{"compound": "trigonal Sr3(CN2)2Te", "space_group": "P-3m1, #164", "method": "HSE06, on r2SCAN's cells", "pressure derivative of the HSE06 energy gap [meV per GPa]": -50.1}
{"compound": "orthorhombic BaLuCuTe3", "space_group": "Cmcm, #63", "method": "HSE06, on r2SCAN+rVV10's cells", "pressure derivative of the HSE06 energy gap [meV per GPa]": -65.4}
{"compound": "Y6RuI10", "space_group": "P-1", "method": "HSE06, on r2SCAN+rVV10's cells", "pressure derivative of the HSE06 energy gap [meV per GPa]": -64.5, "HSE06 band gap volume deformation potential [eV]": 1.33}
{"compound": "cubic Fr2SeBr6", "space_group": "Fm-3m, #225", "method": "HSE06, on r2SCAN+rVV10's cells", "pressure derivative of the HSE06 energy gap [meV per GPa]": -173.7}
{"compound": "rhombohedral magnesium nitride chloride (Mg2NCl)", "space_group": "R-3m, #166", "method": "HSE06, on r2SCAN's cells", "pressure derivative of the HSE06 energy gap [meV per GPa]": 78.0, "HSE06 band gap volume deformation potential [eV]": -6.80}
{"compound": "cubic Rb2NaRhF6", "space_group": "Fm-3m, #225", "method": "HSE06, on r2SCAN+rVV10's cells", "pressure derivative of the HSE06 energy gap [meV per GPa]": 26.6}
{"compound": "tetragonal Ca4LaSbTe4", "space_group": "I4/m, #87", "method": "HSE06, on r2SCAN's cells", "pressure derivative of the HSE06 energy gap [meV per GPa]": -65.0, "HSE06 band gap volume deformation potential [eV]": 2.73}
{"compound": "double perovskite Cs2AgAsCl6", "space_group": "Fm-3m, #225", "method": "HSE06, on r2SCAN's cells", "pressure derivative of the HSE06 energy gap [meV per GPa]": -84.4}
{"compound": "La3Au3Sb4", "space_group": "I-43d", "method": "HSE06, on r2SCAN's cells", "pressure derivative of the HSE06 energy gap [meV per GPa]": -0.3, "HSE06 band gap volume deformation potential [eV]": 0.02}
{"compound": "cubic Na3YO3", "space_group": "Pm-3m, #221", "method": "HSE06, on r2SCAN's cells", "pressure derivative of the HSE06 energy gap [meV per GPa]": 15.5, "HSE06 band gap volume deformation potential [eV]": -1.43}
{"compound": "Sb2TeSe2", "space_group": "Pm", "method": "HSE06, on r2SCAN+rVV10's cells", "pressure derivative of the HSE06 energy gap [meV per GPa]": -76.9}
{"compound": "Ca3LaSbTe3", "space_group": "P4/mmm", "method": "HSE06, on r2SCAN's cells", "pressure derivative of the HSE06 energy gap [meV per GPa]": -75.9, "HSE06 band gap volume deformation potential [eV]": 3.32}
{"compound": "Ca2NCl", "space_group": "R-3m", "method": "HSE06, on r2SCAN's cells", "pressure derivative of the HSE06 energy gap [meV per GPa]": -30.6, "HSE06 band gap volume deformation potential [eV]": 1.97}
{"compound": "antifluorite potassium selenide", "space_group": "Fm-3m, #225", "method": "HSE06, on r2SCAN+rVV10's cells", "pressure derivative of the HSE06 energy gap [meV per GPa]": 135.2}
{"compound": "KNaTe", "space_group": "Pnma", "method": "HSE06, on r2SCAN+rVV10's cells", "pressure derivative of the HSE06 energy gap [meV per GPa]": 165.8}
{"compound": "tetragonal CsBaSb", "space_group": "P4/nmm, #129", "method": "HSE06, on r2SCAN+rVV10's cells", "pressure derivative of the HSE06 energy gap [meV per GPa]": 190.3}